Within DFT-r2SCAN, Au on Hf's site in monoclinic HfO2 [P21/c] (net spin 0 μB at charge +1 and 1 μB at charge 0, in a metastable form at charge 0) (remark: one charge is never the lowest (negative U); from an extrapolated curve; such barriers missed their lab check, and real ones can be far lower) is found to have a classical electron-capture energy barrier from the crossing of the configuration-coordinate curves, initial charge +1 of 1.45 eV.